DFT results

Task: estimate the GGA-PBEsol result for the neutral point defect v_Ra in radium lanthanum osmium oxide (Ra2LaOsO6) (Fm-3m) (cell size N_atoms = 30) (remark: not the ground state; doubtful: the cell isn't fully relaxed).
Answer: mean density of states in a window of roughly ±0.4 eV centred on E_F 0.406 states/eV per atom, spin polarization near the Fermi level 49.15 %, net spin magnetization integrated over the cell 6.448 μ_B and highest spin magnetic moment among all atomic sites 1.134 μ_B

Task: estimate the GGA-PBEsol result for rhombohedral C6Ca.
Answer: mean density of states in a window of roughly ±0.4 eV centred on E_F 0.198 states/eV per atom

Task: estimate the r²SCAN+SOC result for a neutral B vacancy in YZrB4 (P6/mmm) (24-atom cell).
Answer: mean density of states in a window of roughly ±0.4 eV centred on E_F 0.275 states/eV per atom

Q: What does r²SCAN give for tin selenide (Sn4Se5) (I4/m)?
A: The mean density of states in a window of roughly ±0.4 eV centred on E_F is 0.427 states/eV per atom.

Q: What does r²SCAN+rVV10 give for the neutral point defect v_Ge in cobalt gallium germanide (Co3GaGe2) (P6/mmm) (cell size N_atoms = 36)?
A: The mean density of states in a window of roughly ±0.4 eV centred on E_F is 0.618 states/eV per atom, the spin polarization near the Fermi level is -31.47 % and the highest spin magnetic moment among all atomic sites is 1.474 μ_B.

Task: estimate the optB88-vdW result for the point defect Fe_Ta in barium tantalum niobium oxide (Ba2TaNbO6) (Fm-3m) (site fraction 1/4) (remark: doubtful).
Answer: mean density of states in a window of roughly ±0.4 eV centred on E_F 0.255 states/eV per atom and net spin magnetization integrated over the cell 2.327 μ_B

Q: What does r²SCAN+D3(BJ)-ATM give for CN3Nb2Ti2 (P4/mmm)?
A: The mean density of states in a window of roughly ±0.4 eV centred on E_F is 0.426 states/eV per atom.

Q: What does r²SCAN give for intermetallic V15Al (Pm-3m)?
A: The mean density of states in a window of roughly ±0.4 eV centred on E_F is 1.388 states/eV per atom.

Task: estimate the HSEsol result for the point defect Al_Si in yttrium silicide (Y3Si2) (P4/mbm) (12.5% Al-doped).
Answer: mean density of states in a window of roughly ±0.4 eV centred on E_F 0.609 states/eV per atom

Q: What does DFT-LDA give for Sb substituting for Se (site 6 of 6) in HfTiSSe3 (P3m1) (1 in 18)?
A: The mean density of states in a window of roughly ±0.4 eV centred on E_F is 0.419 states/eV per atom.

Q: What does r²SCAN give for the point defect Ge_Al in aluminum boride (AlB2) (P6/mmm) (site fraction 1/8)?
A: The mean density of states in a window of roughly ±0.4 eV centred on E_F is 0.118 states/eV per atom.

Q: What does r²SCAN give for a neutral Y vacancy in Y3CuAl3Ge2 (P31m) (27-atom cell)?
A: The mean density of states in a window of roughly ±0.4 eV centred on E_F is 0.392 states/eV per atom.